First-principles data

When a thallium substitutional on indium (Tl_In) (site 2 of 3) in Ag₃CuIn₄Te₈ (silver copper indium telluride) (P4̄) (1 in 8) is calculated with r²SCAN, the unit-cell edge length a is 6.440 Å, the lattice parameter c is 12.84 Å, the mean distance between the dopant and its 4 nearest neighbours is 2.895 Å and the volumetric strain based on volume per atom is 0.465 %.
When Ta6RhSb (P-4m2) is calculated with r²SCAN, the unit-cell edge length a is 5.206 Å, the lattice parameter c is 10.43 Å, the mass density is 15.39 g cm⁻³, the mean distance to the closest neighbouring atom is 2.647 Å and the avg. distance from Rh to its 12 NNs is 2.891 Å.
When Sc₄CoSb (scandium cobalt antimonide) (C2/c) is calculated with r²SCAN, the unit-cell edge length a is 8.274 Å, the b-axis lattice constant is 12.38 Å, the lattice parameter c is 5.578 Å, the mass density is 4.578 g cm⁻³, the mean distance to the closest neighbouring atom is 2.675 Å and the β (conventional cell) is 113.7 degrees.
We ran r²SCAN on a sulfur substitutional on phosphorus (S_P) in GaAl₂PSb₂ (Cm) (1 in 6) and found that its unit-cell edge length a is 13.85 Å, its b-axis lattice constant is 4.221 Å, its lattice parameter c is 5.894 Å, its mean distance between the dopant and its 4 nearest neighbours is 2.479 Å and its volumetric strain based on volume per atom is 0.158 %.
We ran r2SCAN+D3(BJ) on In substituting for Tl in SrTl2O2 (R-3m) (1 in 14) and found that its unit-cell edge length a is 3.597 Å, its lattice parameter c is 27.50 Å, its mean distance between the dopant and its 3 nearest neighbours is 2.342 Å and its volumetric strain based on volume per atom is -0.618 %.
We ran r²SCAN on intermetallic SrCu₂Al₃ (Cmcm) and found that its unit-cell edge length a is 10.52 Å, its b-axis lattice constant is 8.096 Å and its lattice parameter c is 5.156 Å.
When Cd substituting for Zn in CaZnF5 (C2/c) (1 in 4) is calculated with r²SCAN, the unit-cell edge length a is 9.062 Å, the b-axis lattice constant is 6.458 Å, the lattice parameter c is 7.799 Å, the mean distance between the dopant and its 6 nearest neighbours is 2.097 Å and the volumetric strain based on volume per atom is 3.550 %.
We ran r²SCAN on Pb substituting for Bi in half-Heusler ScNiBi (F-43m) (1 in 8) and found that its unit-cell edge length a is 6.211 Å, its mean distance between the dopant and its 4 nearest neighbours is 2.699 Å and its volumetric strain based on volume per atom is 0.076 %.
We ran r²SCAN on Al substituting for Zn in La2Zn2In3 (P21/m) (1 in 8) and found that its unit-cell edge length a is 4.747 Å, its b-axis lattice constant is 7.437 Å, its lattice parameter c is 10.47 Å, its mean distance between the dopant and its 5 nearest neighbours is 2.834 Å and its volumetric strain based on volume per atom is 0.208 %.
We ran r²SCAN on intermetallic La₄Au₃Pb (Pmm2) and found that its unit-cell edge length a is 4.255 Å, its b-axis lattice constant is 4.754 Å, its lattice parameter c is 11.63 Å, its mass density is 9.559 g cm⁻³, its mean distance to the closest neighbouring atom is 3.144 Å and its avg. distance from Au to its 9 NNs is 3.225 Å.
When MgGa₂Te₄ (magnesium gallium telluride) (I4̄) is calculated with r²SCAN, the unit-cell edge length a is 6.218 Å and the lattice parameter c is 11.84 Å.
We ran r²SCAN on Cd substituting for Ga (next to 12 Fe and 2 Ga) in Fe13Ga3 (Amm2) (1 in 6) and found that its unit-cell edge length a is 8.240 Å, its b-axis lattice constant is 5.725 Å, its lattice parameter c is 8.360 Å, its mean distance between the dopant and its 14 nearest neighbours is 2.739 Å and its volumetric strain based on volume per atom is 1.603 %.
We ran HSE on an antimony substitutional on arsenic (Sb_As) in BaPtAs₂O₈ (C2/m) (1 in 6) and found that its unit-cell edge length a is 8.288 Å, its b-axis lattice constant is 5.464 Å, its lattice parameter c is 7.911 Å, its mean distance between the dopant and its 4 nearest neighbours is 1.873 Å and its volumetric strain based on volume per atom is 1.685 %.
We ran r²SCAN on GaAl5As4Sb2 (P2) and found that its unit-cell edge length a is 5.843 Å, its b-axis lattice constant is 5.845 Å, its lattice parameter c is 9.224 Å and its β (conventional cell) is 108.5 degrees.
We ran r²SCAN on an indium substitutional on gallium (In_Ga) in CsGaSe₂ (cesium gallium selenide) (C2/c) (1 in 8) and found that its unit-cell edge length a is 7.805 Å, its b-axis lattice constant is 12.68 Å, its lattice parameter c is 6.256 Å, its mean distance between the dopant and its 4 nearest neighbours is 2.584 Å and its volumetric strain based on volume per atom is 1.334 %.
When Ge substituting for Al (next to 6 Ca and 3 Mg) in CaMgAl (P-62m) (1 in 9) is calculated with r²SCAN (remark: doubtful: the k-mesh, or the interpolation on it, may be too coarse), the unit-cell edge length a is 8.014 Å and the lattice parameter c is 4.080 Å.